First-principles data

Formula	Space group	Case	Theory	Calculated E_gap [eV]
Ag4AlSc5(1 1 0) surface	P4/mmm, no. 123	t_film = 4.8 Å	HSE12	0.00